Simulation summary

| compound | symmetry | system | theory | remark | result |
|---|---|---|---|---|---|
| TaN | P-62m | Li$_\text{i}$ diffusion | r2SCAN | - | Bader charge on Li in the most stable configuration 0.76 e; local magnetic moment on Li in the most stable configuration 0 μ_B; ΔV$_{rel}$ (ground state) 7.1 Å3; shortest Li–N interatomic distance in the most stable configuration 1.63 angstrom; shortest Li–Ta interatomic distance in the most stable configuration 1.96 angstrom |
| SiC | P6$_{3}$mc | interstitial lithium at a (0001) stacking fault, (4,1) in Zhdanov notation,, 4H polytype, Zhdanov stacking sequence running towards the silicon face, in the +1 charge state | r²SCAN (VASP) | - | Bader charge of Li at the lowest-energy site near the middle of the fault 0.8 e; d$_{min}$(Li-C) at the lowest-energy site near mid-fault 1.890 angstrom |
| amorphous HfO$_{2}$ with one added Li atom | - | defect charge +1, ensemble average over cells | r2SCAN | a learned potential made the glass | q$_{Bader}$(Li) at the migration saddle 0.89 e; saddle-point net spin moment for migration 0.0 μ_B; closest-atom distance from Li in the transition-state configuration for migration 1.84 angstrom; strain energy of the amorphous host at the migration saddle point 1.29 eV |